{"formula": "cleavage of the NO2–O bond in gas-phase NO3", "case": "parent molecule: the neutral radical of the nitrato ligand", "xc": "ωB97M-V//ωB97X-D3(BJ)", "remark": "not checked against measurements", "bond dissociation energy at 0 K [eV]": 2.06}
{"formula": "gas-phase dissociation c-C2H4O → C2H3O (SMILES [CH]1CO1) + H", "case": "parent molecule: ethylene oxide", "xc": "ωB97M-V//ωB97X-D3(BJ)", "remark": "not checked against measurements", "bond dissociation energy at 0 K [eV]": 4.41}
{"formula": "cleavage of the RhF4–F bond in gas-phase RhF5", "xc": "CCSD(T)//ωB97X-D3(BJ)", "remark": "not checked against measurements", "bond dissociation energy at 0 K [eV]": 1.42}
{"formula": "the gas-phase dissociation ReOCl2 → ReCl2 + O", "xc": "r²SCAN-D4//ωB97X-D3(BJ)", "remark": "not checked against measurements", "bond dissociation energy at 0 K [eV]": 6.78}
{"formula": "Ni(OAc)2 → Ni(OAc) + OAc (gas phase)", "xc": "r²SCAN-D4//ωB97X-D3(BJ)", "remark": "not checked against measurements; a ground state's spin is unsure", "bond dissociation energy at 0 K [eV]": 4.17}
{"formula": "NbF4(NCO) → NbF4 + NCO (gas phase)", "xc": "B2GP-PLYP-D3(BJ)//ωB97X-D3(BJ)", "remark": "not checked against measurements", "bond dissociation energy at 0 K [eV]": 4.01}
{"formula": "cleavage of the BH2–Br bond in gas-phase BH2Br", "xc": "PBE0-D3(BJ)//ωB97X-D3(BJ)", "remark": "not checked against measurements", "bond dissociation energy at 0 K [eV]": 4.54}
{"formula": "the gas-phase dissociation ZnEt(NHtBu) → ZnEt + NHtBu", "xc": "B2GP-PLYP-D3(BJ)//ωB97X-D3(BJ)", "remark": "not checked against measurements", "bond dissociation energy at 0 K [eV]": 3.33}
{"formula": "the gas-phase dissociation ZrH2Cl2 → ZrHCl2 + H", "xc": "PBE0-D3(BJ)//ωB97X-D3(BJ)", "remark": "not checked against measurements", "bond dissociation energy at 0 K [eV]": 2.87}
{"formula": "the gas-phase dissociation Te(OEt)2 → Te(OEt) + OEt", "xc": "B2GP-PLYP-D3(BJ)//ωB97X-D3(BJ)", "remark": "not checked against measurements; a structure keeps a stray imaginary mode", "bond dissociation energy at 0 K [eV]": 2.38}
{"formula": "Ru(CO)(N2) → Ru(CO) + N2 (gas phase)", "xc": "ωB97M-V//ωB97X-D3(BJ)", "remark": "not checked against measurements", "bond dissociation energy at 0 K [eV]": 0.76}
{"formula": "the gas-phase dissociation Se(tBu)Cl → Se(tBu) + Cl", "xc": "r²SCAN-D4//ωB97X-D3(BJ)", "remark": "not checked against measurements", "bond dissociation energy at 0 K [eV]": 2.77}
{"formula": "gas-phase dissociation Ti(SiMe3)Cl3 → Ti(SiMe3)Cl2 + Cl", "xc": "ωB97M-V//ωB97X-D3(BJ)", "remark": "not checked against measurements", "bond dissociation energy at 0 K [eV]": 4.39}
{"formula": "Pt(CO)2(NH3) → Pt(CO)(NH3) + CO (gas phase)", "xc": "ωB97M-V//ωB97X-D3(BJ)", "remark": "not checked against measurements", "bond dissociation energy at 0 K [eV]": 0.58}
{"formula": "gas-phase dissociation WO2Me → WO2 + CH3", "xc": "CCSD(T)//ωB97X-D3(BJ)", "remark": "not checked against measurements; some of this molecule's thresholds have a large triples correction", "bond dissociation energy at 0 K [eV]": 3.27}
{"formula": "Ta(NH2)(g) dissociating to Ta(g) and NH2(g)", "xc": "ωB97M-V//ωB97X-D3(BJ)", "remark": "not checked against measurements; an atom's spin-orbit lowering may be too small", "bond dissociation energy at 0 K [eV]": 3.85}